Calculated properties

According to PBEsol+DMFT, FeAsTe (space group P2$_{1}$/c) (-3% uniaxial strain along [010]) has a largest persistent d-electron local moment in the paramagnet of 0.000 Bohr magnetons and a largest instantaneous d-shell magnetic moment of 1.592 Bohr magnetons.

At the PBEsol+DMFT level, V2Al (space group I4/mmm) shows a largest persistent d-electron local moment in the paramagnet of 0.279 Bohr magnetons, a largest instantaneous d-shell magnetic moment of 1.912 Bohr magnetons and a quasi-particle mass in units of the bare band mass of 1.354.

At the PBEsol+DMFT level, PdSrP (space group I4$_{1}$md) (-1.5% uniaxial strain along [100]) shows a largest persistent d-electron local moment in the paramagnet of 0.031 Bohr magnetons, a largest instantaneous d-shell magnetic moment of 0.670 Bohr magnetons and a quasi-particle mass in units of the bare band mass of 1.018.

At the PBEsol+DMFT level, TiHg (space group Pmma) (on the lattice of TiAu) shows a largest persistent d-electron local moment in the paramagnet of 0.562 Bohr magnetons, a largest instantaneous d-shell magnetic moment of 1.802 Bohr magnetons and a quasi-particle mass in units of the bare band mass of 1.605.